Simulation summary

Within r²SCAN (our DFT code, on a learned potential's structure), a Σ3(112) grain boundary in Mo with O at interstitial site 1 and C at interstitial site 2, in a 2-fold supercell is found to have a resistance-area product of 1.335 fΩ m².
a (20-21) boundary between two Ru grains was studied in r²SCAN (CP2K, on a learned potential's structure, transmission mesh ang: 130), where its resistance-area product equals 0.491 fΩ m².
a (10-13) grain boundary in Ru with C in hole 1 and C in hole 3 was studied in r²SCAN (CP2K, on a learned potential's structure, mesh ang: 48, transmission mesh ang: 260), where its resistance-area product equals 0.617 fΩ m².
Within r²SCAN (CP2K, on a learned potential's structure, transmission mesh ang: 130), a Σ17(530) grain boundary in Mo with C at interstitial site 1 is found to have a resistance-area product of 0.753 fΩ m².